compound  symmetry  system  method  result
Ir  Fm-3m  randomly distributed B interstitials, concentration of 5.8 per 100 host sites  PBEsol  shortest distance from B to the nearest B 2.67 Å; shortest distance from B to the nearest Ir 2.00 Å; shortest distance from Ir to the nearest Ir 2.57 Å
Ni1 Si2  Fm-3m  random substitution of silicon by boron, 4% of Si sites, equivalent to 2.9 per 100 total lattice sites  PBEsol  shortest distance from B to the nearest B 2.72 Å; shortest distance from B to the nearest Ni 2.17 Å; shortest distance from B to the nearest Si 2.50 Å; shortest distance from Ni to the nearest Ni 3.27 Å; shortest distance from Ni to the nearest Si 2.22 Å; shortest distance from Si to the nearest Si 2.59 Å
Si2 Ti1  Fddd  random substitution of silicon by boron, 9% of Si sites, equivalent to 6.2 per 100 total lattice sites  PBEsol  shortest distance from B to the nearest B 1.71 Å; shortest distance from B to the nearest Ti 2.35 Å; shortest distance from B to the nearest Si 1.97 Å; shortest distance from Ti to the nearest Ti 2.92 Å; shortest distance from Ti to the nearest Si 2.40 Å; shortest distance from Si to the nearest Si 2.38 Å